Mo(110) (clean surface), reaction ZnEt2 → ZnEt* + Et* (ZnEt2 = diethylzinc), 1.12 nm² of surface per supercell
functional: RPBE//r2SCAN+rVV10
remark: r2SCAN+rVV10 missed its lab check on barriers; the saddle may be that of another motion
activation barrier relative to the adsorbed state: -0.02 eV
TS energy relative to separated reactants: -0.39 eV

fluorinated monoclinic HfO2(-111), with 18.3 F per nm², ligand transfer F* + SOCl2 → Cl* + SOFCl, which hands Cl to a top Hf atom (originally bonded to 5 F and 3 O), 1.31 nm² cell
functional: r2SCAN+rVV10
remark: this method missed its lab check on barriers; a higher saddle may lie on the way; other bonds change too; the barrier may be largely the molecule's release from another site; the starting site has a lower form; the surface is metastable, as it has a lower form
E$_{a}$ from the adsorbed state: 0.96 eV
TS energy relative to separated reactants: 0.24 eV
reverse activation barrier relative to the adsorbed products: 0.06 eV
overall activation energy with desorption included, taken as the largest climb from any state to a later one: 1.12 eV